Calculated properties

Co2TaMg (Fm-3m, No. 225)
functional: r²SCAN+SOC
density of electronic states g(E) within roughly 0.2 eV on either side of the Fermi level: 0.354 states/eV per atom
maximum site-projected spin moment: 0.824 μB
max. abs. orbital moment on a single atom: 0.029 μB

Ir3HfY2 (P4/mmm, No. 123)
functional: DFT (PBEsol)
density of electronic states g(E) within roughly 0.2 eV on either side of the Fermi level: 0.440 states/eV per atom